1. In5P2Sb3 [No. 8], neutral vacant phosphorus site (site 2 of 2), 40-atom supercell, elemental reference states: HSE06 (remark: doubtful: it includes the strain energy of another functional's geometry) defect formation energy 2.38 eV
2. Mo6W5Ta [No. 71], neutral vacant tungsten site (site 1 of 3), 24-atom supercell, elemental reference states: r²SCAN+SOC (remark: doubtful: it includes the strain energy of another functional's geometry) defect formation energy 4.01 eV
3. PdSr2Ba6 [No. 225], neutral strontium on the barium site, 36-atom supercell, elemental reference states: vdW-DF3-opt1 (remark: doubtful: it includes the strain energy of another functional's geometry) defect formation energy 0.03 eV
4. Rh2BaF12 [No. 2], neutral vacant fluorine site (site 1 of 6), 30-atom supercell, elemental reference states: SevenNet-0+D3(BJ) (machine-learned potential) defect formation energy 1.62 eV
5. GaCoIrV [No. 216], neutral vacant vanadium site, 32-atom supercell, elemental reference states: r2SCAN defect formation energy 2.66 eV
6. RhFe3Sb8 [No. 10], neutral vacant iron site (site 1 of 2), 24-atom supercell, elemental reference states: PET-OMat-S (machine-learned potential) defect formation energy 1.00 eV
7. Al4Ga2N3P3 [No. 156], neutral vacant nitrogen site (site 1 of 3), 48-atom supercell, elemental reference states: PBEsol+D3(BJ) (remark: doubtful: it includes the strain energy of another functional's geometry) defect formation energy 4.00 eV
8. CdMn7O12 [No. 204], neutral vacant manganese site (6-fold site), 40-atom supercell, elemental reference states: r²SCAN+rVV10 defect formation energy 4.52 eV
9. In5N2As2Sb [Cm], neutral As vacancy (site 2 of 2), 30-atom cell, from the pure elements: r2SCAN (remark: doubtful: it includes the strain energy of another functional's geometry) defect formation energy 0.97 eV
10. In2ZnSr2 [No. 12], neutral vacant strontium site (8-fold site), 30-atom supercell, elemental reference states: r2SCAN defect formation energy 2.30 eV
11. Ni7Co [No. 187], neutral carbon interstitial, 24-site supercell, μ_Ni at the Ni-rich limit: MACE-MPA-0 (machine-learned potential) defect formation energy 0.65 eV
12. Ag14PdPt [No. 38], neutral vacant silver site (site 5 of 7), 32-atom supercell, elemental reference states: r²SCAN+D3(BJ)-ATM (remark: doubtful: it includes the strain energy of another functional's geometry) defect formation energy 1.28 eV
13. PdIr2Y3 [No. 65], neutral palladium on the yttrium site (8-fold site), 24-atom supercell, elemental reference states: HSE06 (remark: doubtful: it includes the strain energy of another functional's geometry) defect formation energy 1.49 eV
14. Ti4BiN2S [P-6m2], neutral Ti vacancy (site 2 of 2), 32-atom cell, from the pure elements: MS0 (remark: doubtful: it includes the strain energy of another functional's geometry) defect formation energy 1.72 eV
15. MoReV2S8 [No. 25], neutral vacant sulfur site (next to 2 Re and 1 V), 24-atom supercell, elemental reference states: r2SCAN (remark: doubtful: it includes the strain energy of another functional's geometry) defect formation energy 2.90 eV
16. Zn3MgCa2 [No. 166], neutral zinc self-interstitial, 24-atom supercell, elemental reference states: PET-MAD-S 1.6 (machine-learned potential) defect formation energy -0.32 eV